Computed values

In9Ag17 (Cm), compare: mixture by RPBE against the same mixture relaxed again -> energy in RPBE above the mixture of its competing phases 4 meV per atom
chalcopyrite ZnGeP2 (I-42d) by r²SCANh -> calculated band gap 1.92 eV; vs lab value: band gap = 2.1 eV (chalcopyrite)
SnMgBi2O6 (R3) by HSE06 -> calculated least direct gap 4.48 eV
Cu2TiAl (Fm-3m) by r2SCAN -> elongation of the equilibrium shape 1, flatness of the equilibrium shape 1, share of the equilibrium shape on its main form of face 43 %, mean surface energy of the equilibrium shape 2.018 J/m², formation energy of a 5 nm particle -0.130 eV per atom, sphericity of the equilibrium shape 0.98
Zn3HgSe4 (Pmn21), (1 2 0) slab by r²SCAN+rVV10 -> surface energy 0.42 J/m2
InPd3Tm2 (P-3m1), (11-20) slab by r2SCAN (remark: on (11−20), with the saddle 0.72 eV below the gas) -> barrier to splitting gaseous H2S in r2SCAN 0.00 eV
Be2Nb3B4 (Cmmm) by r2SCAN -> calculated band gap 0.00 eV
GeTe2 (I-42d), (1 0 0) slab by r²SCAN+rVV10 -> surface energy 0.39 J/m2